DFT-r2SCAN predicts that GeSi3 [C2/m] (P = 3 GPa) has a cell volume per atom of 20.1 Å^3/atom.

PBE+D4 gives Cu4In [P-6m2] (remark: doubtful: it includes the strain energy of another functional's geometry) a ΔE_f of 0.25 eV per atom.